compound  symmetry  system  theory  Bader charge on He [e]  helium atomic volume V from Bader partitioning [Å3]
Mo  Im-3m  He_i, lowest-energy site, He coordinated by 4 Mo  r2SCAN  -0.19  3.4